Relaxed structures from a DFT study of Ti(CH3NCH2)(N(CH3)2)Cl2 adsorbed on Si/Ti-terminated Ti5Si3(0001)

They can include metastable forms and reference structures, such as a clean host or a free molecule. Learned potentials proposed many of the starting structures, and made any amorphous part.

A slab (C4Cl2H11N2Si36Ti55, net moment 3.1 μB), relaxed in rev-vdW-DF2 with the first 48 atoms held:
110
Lattice="12.894 0 0 -6.447 11.1665 0 0 0 27.5" pbc="T T F"
Si 6.447 0.807 6
Si 2.525 1.458 6
Si 10.369 1.458 6
Ti 0 1.858 6
Ti 4.838 2.793 6
Ti 8.056 2.793 6
Si 0 4.529 6
Si 3.922 5.18 6
Si 8.972 5.18 6
Ti 6.447 5.58 6
Ti -1.609 6.515 6
Ti 1.609 6.515 6
Si 6.447 8.251 6
Si -2.525 8.902 6
Si 2.525 8.902 6
Ti 0 9.303 6
Ti -4.838 10.237 6
Ti 4.838 10.237 6
Ti 4.298 0 7.276
Ti 8.596 0 7.276
Ti -2.149 3.722 7.276
Ti 2.149 3.722 7.276
Ti -4.298 7.444 7.276
Ti 4.298 7.444 7.276
Ti 1.609 0.929 8.552
Ti 11.285 0.929 8.552
Ti 6.447 1.864 8.552
Si 3.922 2.264 8.552
Si 8.972 2.264 8.552
Si 0 2.915 8.552
Ti 4.838 4.651 8.552
Ti 8.056 4.651 8.552
Ti 0 5.586 8.552
Si -2.525 5.987 8.552
Si 2.525 5.987 8.552
Si 6.447 6.637 8.552
Ti -1.609 8.373 8.552
Ti 1.609 8.373 8.552
Ti 6.447 9.308 8.552
Si -3.922 9.709 8.552
Si 3.922 9.709 8.552
Si 0 10.36 8.552
Ti 4.298 0 9.829
Ti 8.596 0 9.829
Ti -2.149 3.722 9.829
Ti 2.149 3.722 9.829
Ti -4.298 7.444 9.829
Ti 4.298 7.444 9.829
Ti 6.439 5.519 11.05
Ti 1.563 6.548 11.014
Ti -0.013 9.261 11.028
Si 6.436 0.753 11.112
Si 2.544 1.466 11.078
Si 10.348 1.472 11.083
Ti -0.001 1.842 11.076
Ti 4.862 2.798 11.075
Ti 8.035 2.793 11.07
Si -0.007 4.504 11.108
Si 9.005 5.191 11.091
Ti -1.586 6.533 11.07
Si -2.563 8.916 11.133
Si 2.558 8.935 11.103
Ti 4.875 10.247 11.088
Ti -4.876 10.252 11.092
Si 3.874 5.194 11.184
Si 6.455 8.198 11.177
Ti 4.23 0.003 12.543
Ti 8.61 0.028 12.514
Ti 2.111 3.653 12.518
Ti 10.75 3.707 12.541
Ti -4.273 7.434 12.547
Ti 4.296 7.474 12.457
Ti 6.444 1.914 13.447
Ti 8.033 4.615 13.44
Si 2.518 5.972 13.409
Ti 1.57 0.908 13.456
Ti 11.31 0.907 13.45
Ti 0.006 5.689 13.491
Si 6.442 6.563 13.515
Ti -1.528 8.339 13.544
Ti 1.533 8.335 13.497
Si -0.018 10.404 13.528
Si 3.88 9.717 13.599
Si 3.943 2.279 13.67
Si 8.953 2.274 13.686
Si -0.016 2.9 13.695
Si -2.519 5.971 13.652
Si -3.974 9.697 13.694
Ti 4.736 4.715 13.768
Ti 6.373 9.166 13.78
C 0.364 7.368 15.182
H 0.357 6.293 15.533
Ti 3.679 7.279 15.489
N 1.623 8.037 15.518
H -0.477 7.858 15.727
N 4.306 5.249 15.777
H 2.328 4.439 15.852
Cl 5.807 8.664 16.052
H 0.612 9.794 16.162
H 6.299 5.856 16.285
C 3.262 4.417 16.43
H 3.598 3.367 16.486
H 5.955 4.114 16.519
C 1.457 9.156 16.469
H 2.361 9.782 16.477
C 5.536 5.135 16.605
H 3.072 4.787 17.45
H 1.291 8.767 17.485
H 5.295 5.329 17.664
Cl 3.497 7.331 17.799

A slab (C4Cl2H11N2Si36Ti55, net moment 2.2 μB), relaxed in rev-vdW-DF2 with the first 48 atoms held:
110
Lattice="12.894 0 0 -6.447 11.1665 0 0 0 27.5" pbc="T T F"
Si 6.447 0.807 6
Si 2.525 1.458 6
Si 10.369 1.458 6
Ti 0 1.858 6
Ti 4.838 2.793 6
Ti 8.056 2.793 6
Si 0 4.529 6
Si 3.922 5.18 6
Si 8.972 5.18 6
Ti 6.447 5.58 6
Ti -1.609 6.515 6
Ti 1.609 6.515 6
Si 6.447 8.251 6
Si -2.525 8.902 6
Si 2.525 8.902 6
Ti 0 9.303 6
Ti -4.838 10.237 6
Ti 4.838 10.237 6
Ti 4.298 0 7.276
Ti 8.596 0 7.276
Ti -2.149 3.722 7.276
Ti 2.149 3.722 7.276
Ti -4.298 7.444 7.276
Ti 4.298 7.444 7.276
Ti 1.609 0.929 8.552
Ti 11.285 0.929 8.552
Ti 6.447 1.864 8.552
Si 3.922 2.264 8.552
Si 8.972 2.264 8.552
Si 0 2.915 8.552
Ti 4.838 4.651 8.552
Ti 8.056 4.651 8.552
Ti 0 5.586 8.552
Si -2.525 5.987 8.552
Si 2.525 5.987 8.552
Si 6.447 6.637 8.552
Ti -1.609 8.373 8.552
Ti 1.609 8.373 8.552
Ti 6.447 9.308 8.552
Si -3.922 9.709 8.552
Si 3.922 9.709 8.552
Si 0 10.36 8.552
Ti 4.298 0 9.829
Ti 8.596 0 9.829
Ti -2.149 3.722 9.829
Ti 2.149 3.722 9.829
Ti -4.298 7.444 9.829
Ti 4.298 7.444 9.829
Ti 0.002 1.803 11.037
Ti 4.857 2.813 11.035
Si 6.441 0.786 11.111
Si 2.569 1.472 11.11
Ti 8.025 2.811 11.06
Si 3.887 5.202 11.069
Si 9 5.205 11.134
Ti 6.437 5.526 11.06
Ti -1.567 6.52 11.101
Ti 1.579 6.542 11.083
Si 6.448 8.181 11.142
Si -2.535 8.908 11.068
Si 2.556 8.928 11.089
Ti 0.007 9.287 11.075
Ti -4.85 10.234 11.077
Ti 4.881 10.242 11.069
Si 10.332 1.463 11.162
Si 0.012 4.482 11.171
Ti -2.15 3.724 12.436
Ti 2.189 3.756 12.514
Ti 4.245 7.443 12.534
Ti -4.237 7.469 12.534
Ti -2.131 11.115 12.533
Ti 2.108 11.156 12.539
Ti 1.569 0.873 13.436
Ti 4.876 4.591 13.421
Ti -1.581 8.365 13.439
Ti 6.442 2.018 13.483
Si 8.975 2.279 13.545
Si 0.018 2.884 13.469
Si 6.446 6.754 13.485
Ti 1.617 8.378 13.466
Ti 6.444 9.372 13.465
Si 3.881 2.216 13.553
Si 3.932 9.734 13.646
Ti 11.268 0.963 13.706
Ti 7.976 4.652 13.67
Ti 0.002 5.509 13.748
Si -2.527 5.955 13.651
Si 2.521 5.988 13.694
Si -3.937 9.717 13.709
Si -0.002 10.342 13.701
C 6.319 3.768 15.055
Ti -1.946 3.804 15.239
H -0.145 6.993 15.242
H 5.3 4.145 15.405
N 7.321 4.72 15.443
H 6.428 2.773 15.585
N -0.18 4.89 15.715
Cl 11.15 1.457 16.044
H 0.829 3.077 16.138
C -0.232 6.277 16.148
C 0.732 4.09 16.552
H 1.738 4.546 16.568
H -1.181 6.55 16.634
C 7.133 5.47 16.659
H 6.126 5.934 16.665
H 7.891 6.26 16.729
H 0.63 6.541 16.781
Cl 10.106 4.391 17.273
H 7.221 4.814 17.543
H 0.342 4.019 17.582

A slab (C4Cl2H11N2Si36Ti55, net moment 2.2 μB), relaxed in rev-vdW-DF2 with the first 48 atoms held:
110
Lattice="12.894 0 0 -6.447 11.1665 0 0 0 27.5" pbc="T T F"
Si 6.447 0.807 6
Si 2.525 1.458 6
Si 10.369 1.458 6
Ti 0 1.858 6
Ti 4.838 2.793 6
Ti 8.056 2.793 6
Si 0 4.529 6
Si 3.922 5.18 6
Si 8.972 5.18 6
Ti 6.447 5.58 6
Ti -1.609 6.515 6
Ti 1.609 6.515 6
Si 6.447 8.251 6
Si -2.525 8.902 6
Si 2.525 8.902 6
Ti 0 9.303 6
Ti -4.838 10.237 6
Ti 4.838 10.237 6
Ti 4.298 0 7.276
Ti 8.596 0 7.276
Ti -2.149 3.722 7.276
Ti 2.149 3.722 7.276
Ti -4.298 7.444 7.276
Ti 4.298 7.444 7.276
Ti 1.609 0.929 8.552
Ti 11.285 0.929 8.552
Ti 6.447 1.864 8.552
Si 3.922 2.264 8.552
Si 8.972 2.264 8.552
Si 0 2.915 8.552
Ti 4.838 4.651 8.552
Ti 8.056 4.651 8.552
Ti 0 5.586 8.552
Si -2.525 5.987 8.552
Si 2.525 5.987 8.552
Si 6.447 6.637 8.552
Ti -1.609 8.373 8.552
Ti 1.609 8.373 8.552
Ti 6.447 9.308 8.552
Si -3.922 9.709 8.552
Si 3.922 9.709 8.552
Si 0 10.36 8.552
Ti 4.298 0 9.829
Ti 8.596 0 9.829
Ti -2.149 3.722 9.829
Ti 2.149 3.722 9.829
Ti -4.298 7.444 9.829
Ti 4.298 7.444 9.829
Ti 0.002 1.802 11.034
Ti 4.857 2.813 11.035
Si 6.441 0.786 11.11
Si 2.569 1.472 11.11
Ti 8.025 2.81 11.06
Si 3.887 5.201 11.069
Si 9 5.204 11.132
Ti 6.437 5.525 11.06
Ti -1.567 6.519 11.103
Ti 1.579 6.541 11.083
Si 6.449 8.18 11.142
Si -2.535 8.908 11.068
Si 2.556 8.927 11.089
Ti 0.007 9.287 11.075
Ti -4.85 10.233 11.077
Ti 4.882 10.242 11.069
Si 10.332 1.462 11.162
Si 0.012 4.481 11.173
Ti -2.151 3.726 12.437
Ti 2.19 3.755 12.514
Ti 4.246 7.441 12.534
Ti -4.235 7.465 12.535
Ti -2.131 11.115 12.533
Ti 2.108 11.154 12.538
Ti 1.569 0.871 13.436
Ti 4.878 4.589 13.421
Ti -1.579 8.365 13.439
Ti 6.443 2.016 13.482
Si 8.976 2.277 13.544
Si 0.017 2.881 13.464
Si 6.447 6.752 13.486
Ti 1.615 8.376 13.465
Ti 6.444 9.37 13.466
Si 3.881 2.214 13.554
Si 3.932 9.732 13.645
Ti 11.269 0.961 13.705
Ti 7.977 4.65 13.671
Si -2.522 5.955 13.66
Si 2.523 5.986 13.693
Si -3.937 9.715 13.708
Si -0.002 10.341 13.702
Ti 0.005 5.503 13.755
C 6.322 3.763 15.055
Ti -1.946 3.799 15.24
H -0.143 6.974 15.266
H 5.303 4.141 15.406
N 7.325 4.712 15.446
H 6.428 2.768 15.584
N -0.167 4.867 15.717
Cl 11.151 1.451 16.042
H 0.831 3.044 16.124
C -0.211 6.251 16.165
C 0.742 4.055 16.546
H 1.75 4.505 16.562
C 7.139 5.456 16.666
H 6.13 5.915 16.678
H 7.894 6.248 16.737
H -1.151 6.518 16.672
H 0.662 6.505 16.786
Cl 10.113 4.384 17.277
H 7.233 4.796 17.546
H 0.355 3.979 17.576

A slab (C4Cl2H11N2Si36Ti55, net moment 2.9 μB), relaxed in rev-vdW-DF2 with the first 48 atoms held:
110
Lattice="12.894 0 0 -6.447 11.1665 0 0 0 27.5" pbc="T T F"
Si 6.447 0.807 6
Si 2.525 1.458 6
Si 10.369 1.458 6
Ti 0 1.858 6
Ti 4.838 2.793 6
Ti 8.056 2.793 6
Si 0 4.529 6
Si 3.922 5.18 6
Si 8.972 5.18 6
Ti 6.447 5.58 6
Ti -1.609 6.515 6
Ti 1.609 6.515 6
Si 6.447 8.251 6
Si -2.525 8.902 6
Si 2.525 8.902 6
Ti 0 9.303 6
Ti -4.838 10.237 6
Ti 4.838 10.237 6
Ti 4.298 0 7.276
Ti 8.596 0 7.276
Ti -2.149 3.722 7.276
Ti 2.149 3.722 7.276
Ti -4.298 7.444 7.276
Ti 4.298 7.444 7.276
Ti 1.609 0.929 8.552
Ti 11.285 0.929 8.552
Ti 6.447 1.864 8.552
Si 3.922 2.264 8.552
Si 8.972 2.264 8.552
Si 0 2.915 8.552
Ti 4.838 4.651 8.552
Ti 8.056 4.651 8.552
Ti 0 5.586 8.552
Si -2.525 5.987 8.552
Si 2.525 5.987 8.552
Si 6.447 6.637 8.552
Ti -1.609 8.373 8.552
Ti 1.609 8.373 8.552
Ti 6.447 9.308 8.552
Si -3.922 9.709 8.552
Si 3.922 9.709 8.552
Si 0 10.36 8.552
Ti 4.298 0 9.829
Ti 8.596 0 9.829
Ti -2.149 3.722 9.829
Ti 2.149 3.722 9.829
Ti -4.298 7.444 9.829
Ti 4.298 7.444 9.829
Ti 7.998 2.821 11.024
Ti -1.575 6.535 11.045
Ti 1.576 6.551 11.013
Si 6.437 0.766 11.098
Si 2.542 1.469 11.082
Ti -0.017 1.829 11.11
Ti 4.846 2.813 11.075
Si 0.012 4.494 11.092
Si 3.874 5.223 11.123
Ti 6.434 5.559 11.072
Si 6.446 8.228 11.087
Si -2.547 8.921 11.111
Si 2.55 8.924 11.11
Ti -0.001 9.267 11.063
Ti -4.854 10.248 11.073
Ti 4.87 10.265 11.097
Si 10.308 1.482 11.198
Si 8.993 5.207 11.162
Ti 4.275 0.007 12.542
Ti -2.12 3.727 12.456
Ti 2.156 3.691 12.512
Ti -4.319 7.501 12.527
Ti 4.322 7.534 12.544
Ti 2.133 11.118 12.539
Ti 1.571 0.919 13.45
Ti 6.427 1.892 13.448
Si 8.913 2.282 13.457
Ti 4.885 4.638 13.454
Ti 0.022 5.689 13.48
Si -2.547 5.993 13.505
Si 2.587 5.976 13.497
Ti -1.53 8.315 13.498
Ti 1.536 8.319 13.524
Ti 6.449 9.358 13.459
Si -0.021 10.365 13.635
Si 3.938 2.282 13.686
Si 0.026 2.964 13.655
Ti 8.082 4.67 13.681
Si 6.445 6.634 13.65
Si -3.932 9.733 13.693
Si 3.952 9.781 13.732
Ti 11.181 1.094 13.809
C -0.119 7.224 15.123
Ti -1.811 4.329 15.542
N -0.122 5.805 15.49
H -1.03 7.763 15.524
H 0.752 7.733 15.616
Cl 8.595 4.518 15.987
Cl 10.969 1.835 16.101
H 1.877 5.888 16.202
H 1.065 4.326 16.428
C 0.912 5.415 16.459
H -2.336 6.539 16.843
N -1.715 4.6 17.444
H 0.626 5.704 17.483
C -2.114 5.961 17.758
H -1.322 6.503 18.312
H -1.178 2.799 18.39
H -3.036 5.97 18.37
C -1.61 3.777 18.627
H 10.289 3.616 19.09
H -0.971 4.27 19.384
